Simulation summary

1. Cl/Si(100)-(2×1) (1 Cl per dimer atom, then Cl → F at 0.8 nm⁻²), recoil ejection of F from the surface, F coordinated to 1 Si of the surface, topmost atom 0.44 Å higher, F kicked straight out along the normal, lateral cell area 1.18 nm², 0 K: DFT-r2SCAN (remark: Bader's method divides the host's own bonds unreliably) mean Bader charge on the bonded Si neighbors before the kick 0.83 e